Computed values

We ran HSE on the CoPdNi2 (100) surface (space group No. 119) (5.4 Å thick film) (remark: doubtful: the cells may be in different spin or electronic states, so their differences needn't come from the stated change) and found that its net magnetic moment is 1.1 μB/atom.
When K2MgSnTe4 (space group No. 121) is calculated with SOGGA (remark: doubtful), the static dielectric constant is 12.
We ran rVV10 on the neutral Li interstitial in NbW3Se5Te3 (space group No. 156) (36-atom cell, μ_i = μ_i(pure element)) (remark: doubtful: the cell isn't fully relaxed) and found that its formation energy is -0.6 eV.
We ran r²SCAN+rVV10 on Ru substituting for Ti in TiPdGe (space group No. 157) (1 out of 9) and found that its substitution energy is 1.9 eV.
When Pd substituting for Al in MgAl2O4 (space group No. 63) (1 out of 12) is calculated with GGA-PBEsol, the net spin moment of the cell is 1 μB and the largest spin moment on one atom is 0.547 μB.
We ran BEEF-vdW on the Sc7Ge2Te2 (010) surface (space group No. 44) (13.7 Å thick film) and found that its work function is 3.9 eV.
We ran DFT-LDA on the RbLi2BiCl6 (11-20) surface (space group No. 148) (13.1 Å thick film) (remark: doubtful: it includes the strain energy of another functional's geometry) and found that its surface energy is 0.2 J/m2.
We ran TASK on TiV2MoN4 (space group No. 156) and found that its density of states within about 0.4 eV of the Fermi level is 0.391 states/eV per atom.
When the Cu2SnTe3 (100) surface (space group No. 44) (8.6 Å thick film) is calculated with GGA-PBEsol, the theoretical band gap is 0.0 eV.
We ran HSE on Mg3SeS2 (space group No. 6) and found that its mean electron effective mass is 0.25 m_e.
When Ra2SrCd6As6 (space group P-31m) is calculated with GGA-PBEsol, the formation energy is -0.6 eV/atom.
We ran r²SCAN+rVV10 on a sheet of MgI2 (space group R-3m) (2 layers) and found that its hole mass (harmonic mean over directions) is 0.699 m_e.
We ran DFT-LDA on TaNiGe (space group No. 62) and found that its density of states within about 0.4 eV of the Fermi level is 0.559 states/eV per atom.
When Sc substituting for Nb in A15 Nb3Te (1 out of 24) is calculated with r²SCAN-L (remark: doubtful: it includes the strain energy of another functional's geometry), the substitution energy is -0.2 eV.
We ran HSE on Zn8STe7 (space group R3m) and found that its theoretical widest gap near the Fermi level is 1.531 eV and its theoretical gap between filled and empty levels is 1.531 eV.
When the WCuAl (0001) surface (space group No. 151) (10.6 Å thick film) is calculated with rMS-RPBEl, the work function is 4.4 eV.